Calculations on Si substituting for Ga in Mo2Ga2C (space group P63/mmc) (1 in 16) with SOGGA yield an average DOS within approximately ±0.4 eV of the Fermi level of 0.418 states/eV per atom.

With r²SCAN, we obtain for neutral N in an interstitial position in TaW₂ (space group I4/mmm) (27-atom cell) a maximum atomic displacement in the host lattice of 0.281 Å.

With GGA-PBEsol, we obtain for the (001) surface of Pd2Au2AgCu2 (space group C2/m) (11.8 Å film) an average DOS within approximately ±0.2 eV of the Fermi level of 0.322 states/eV per atom.

With Stillinger-Weber (force field), we obtain for Cd3ZnHgSeTe4 (space group Pm) a polycrystalline transverse sound velocity of 1.795 km s⁻¹ and a ΘD (elastic) of 189.4 K.